Simulation summary

formula & symmetry & case & functional & remark & result \\
\hline
C2H4 adsorbed on Al/Sc-terminated Al3Sc(111) & - & - & detailed balance with unit sticking on r2SCAN+rVV10//rev-vdW-DF2 & the same calculation in rev-vdW-DF2 missed its lab check on binding energies & log10(k$_{des}$/s⁻¹) at 200 °C 4.9; log10(k$_{des}$/s⁻¹) at 300 °C 6.9; log10(k$_{des}$/s⁻¹) at 400 °C 8.3 \\
(2×2) phase of fcc-site O on Ir(111) at 1/4 ML coverage & - & surface Ir atom (bonded to 9 Ir, and to Ta of the adsorbate; 1.2 Å below the adsorbate-free surface's top heavy atom) beside reacted TaCl5 (split into Cl4Ta (on Ir and O) and Cl (on Ir)), coverage = 0.98/nm2 & PBEsol ΔSCF on r2SCAN+rVV10 geometries & its lab check passed, but had no case like this; other products may be lower & Fermi-referenced Ir 4f7/2 XPS binding energy calibrated to a single measured peak 60.49 eV; Ir 4f7/2 core-level shift with respect to the substrate line -0.32 eV \\
an O vacancy with added NH near the interface of amorphous SiO2 on amorphous InGaZnO4 (model 2) & - & 2.3 Å into the amorphous InGaZnO4 from interface 1 & HSE06 & one site in one model; a metastable level; the glass itself may hold the carrier; the passivant doesn't stay bonded at the defect; includes a wider rearrangement of the stack; this method missed its lab check & ε(+2/+1) − E$_{VBM}$, a-InGaZnO$_4$ 2.25 eV; ε(+1/0) − E$_{VBM}$, a-InGaZnO$_4$ 0.93 eV \\
aqueous cleavage of the Hf-N bond of Hf(NH2)3-NHHf(NH2)3 (a cluster model of a nitrogen-rich nitride of Hf) by HF with H3O⁺ & - & pathway with the new ligand coordinating to the metal first, 3 additional explicit waters, preformed etchant complex at 1 mol/L & LC-ωPBE-D3(BJ)/SMD//B3LYP-D4 & this method missed its lab check; the change with temperature is unreliable; the metal has fewer neighbors than in many solids, so may react far more easily than its film; the metal may hold too few waters; ωB97M-V's barriers on metals are below measured ones; forms with a further bridge, which can be much lower, were left out & base-10 logarithm of the per-bond Eyring rate in s⁻¹ at 80 °C and a pre-associated etchant concentration of 1 mol L⁻¹ 6.0 \\
a-SiBCN (8 at.% H, Si$_{28}$B$_{24}$N$_{54}$C$_8$H$_{10}$ supercell) & - & reaction Si-C + NH3 → Si-NH2 + H-C of one molecule with one Si-C bond, transition state of attack on Si bonded to 3 N and 1 C, at one 1.93 Å bond chosen for a low-energy TS, the leaving C linked to 2 B and 2 Si with angles of 95°, 112° and 129° to that bond & r2SCAN+rVV10 & the glass is a bond-switching model & magnitude of the imaginary frequency with all other glass atoms fixed 141 1/cm; d(Si–C) between the attacked and leaving atoms 3.03 Å; Si···N separation of the attacked centre and the guest molecule's N 1.80 Å; distance between the N of the molecule and the transferred H 1.11 Å; distance between the leaving-group carbon and the transferring hydrogen 1.69 Å \\
clean W(110) & - & reaction WCl5 → WCl4* + Cl* at a full inhibitor layer of bis(dimethylamino)dimethylsilane (bound by SiMe2(NMe2)2 → SiC4H12N* + C2H6N*; 1.3 per nm²), less one molecule per cell,, 1.48 nm² of surface per supercell & r2SCAN+rVV10 & not checked against measurements; other bonds change too & ΔE, separated reactants → adsorbed products -7.48 eV \\
LiCaGe2 & Pnma & r2SCAN structure, axes b < a < c & r2SCAN + SOC & - & resistivity–mean free path product for transport along a, constant-λ approximation 38.9 ×10⁻¹⁶ Ω m²; product of bulk resistivity and electron mean free path for current along b, with constant mean free path 17.6 ×10⁻¹⁶ Ω m²; ρ₀λ product along c (constant mean free path approximation) 51.0 ×10⁻¹⁶ Ω m²; resistivity-mean free path product ρλ in the constant-λ approximation (from the orientationally averaged conductivity) 29.4 ×10⁻¹⁶ Ω m² \\
cubic diamond (C) & - & substitutional B (BC), net charge -1 per defect, number density 1 x 10^20/cm^3, scattering by free charge carriers excluded & r2SCAN + T-matrix and Boltzmann transport & this method missed its lab check on dopants that give free carriers & lattice thermal conductivity κ$_L$ at 200 K 4410 W/m-K; lattice thermal conductivity κ$_L$ at 400 K 1430 W/m-K; lattice thermal conductivity κ$_L$ at 600 K 920 W/m-K \\
the reaction IrCl(CO)3* + AlCl3* → Ir(CO)3* + AlCl4* on Al/Ir-terminated IrAl(110) & - & - & rev-vdW-DF2 & this method missed its lab check; only an estimate, as no saddle converged; further bonds break past the saddle & E$_a$ relative to separately adsorbed reactants 0.28 eV \\
amorphous In-Ga-Zn-O (In:Ga:Zn = 4:2:3) & - & O atom (of a hydroxyl; neighbours Zn at 2.02 Å (which has 4 O), Zn at 2.05 Å (4 O), In at 2.30 Å (6 O); H at 0.993 Å; 0.99 Å from the defect) at interstitial H (charge +1; as a hydroxyl; nearest metals Zn at 2.3 Å, Zn at 2.4 Å, In at 2.7 Å, In at 2.8 Å and Ga at 2.9 Å) & HSE06 ΔSCF on r2SCAN geometries & a learned potential made the glass; the structure isn't a minimum in HSE06; includes a lasting rearrangement of the glass; without the cell's charged background, about 0.2 eV higher per unit of positive charge & core-electron binding energy shift ΔCEBE of O 1s from the O mean in the defect-free film 1.50 eV \\
carbon-doped oxide (SiCOH) with two CH3 for every three Si (amorphous Si$_{27}$C$_{18}$O$_{45}$H$_{54}$ model) & - & reaction Si-O + H2O → Si-OH + H-O of one molecule with one Si-O bond, one bond chosen as representative, 1.63 Å long, coordination 3 O + 1 C at the attacked Si and 2 Si at the leaving O, angle at that O 145° & r2SCAN+rVV10 & this method missed its lab check on reaction energies; the glass is a bond-switching model & reaction energy relative to the gas-phase molecule and the pristine glass (negative = exothermic) -0.07 eV \\
LuAgSi & No. 189 & r²SCAN geometry & PBEsol + Boltzmann transport with a constant relaxation time & the same calculation in r2SCAN missed its lab check on Hall coefficients for a constant mean free path; so anisotropic that a polycrystal's value can lie far from the mean & ordinary R$_H$ (B ∥ a, B → 0, 295 K) -30.9 ×10⁻¹⁰ m³/C; ordinary weak-field Hall coefficient at 295 K with the field along the c axis (negative for electron-like carriers) 49.3 ×10⁻¹⁰ m³/C; orientationally averaged weak-field ordinary Hall coefficient at 295 K -4.16 ×10⁻¹⁰ m³/C \\
dissociative electron capture by SnCl$_3$(NH$_2$) in the gas phase giving SnCl$_3$ + NH$_2$⁻ & - & - & PBE0-D3(BJ)//ωB97X-D3(BJ) & not checked against measurements & 0 K thermochemical limit for the reaction 2.34 eV \\
amorphous In-Ga-Zn-O (In:Ga:Zn = 1:1:2) & - & O atom (bonded to 1 In and 3 Zn at 1.94 to 2.14 Å), sample 4, generated by quenching, no defect introduced & r²SCAN & such values missed their lab check; a learned potential made the glass & C_Q (e²qQ/h) of ¹⁷O -1.46 MHz; electric-field-gradient (EFG) asymmetry η 0.60 \\
ZrN & Fm-3m & free-standing 1.37 nm thick (100) film, 6 atomic layers, 300 K, current along [011] & r²SCAN & not checked against measurements & ballistic-limit G/W (chemical potential shift Δμ = -0.2 eV) 16.3 G₀/nm; ballistic-limit G/W (chemical potential shift Δμ = -0.1 eV) 16.0 G₀/nm; ballistic-limit G/W (chemical potential shift Δμ = +0.1 eV) 16.5 G₀/nm; ballistic-limit G/W (chemical potential shift Δμ = +0.2 eV) 17.5 G₀/nm \\
gas-phase reaction W(vinyl)F5 → WF5 + vinyl & - & - & a collision-limit estimate on CCSD(T)//PBE0-D3(BJ) & not checked against measurements & maximum possible log10 k∞ at 200 °C, k∞ in s⁻¹ -6.0; maximum possible log10 k∞ at 300 °C, k∞ in s⁻¹ -1.5; maximum possible log10 k∞ at 400 °C, k∞ in s⁻¹ 1.6 \\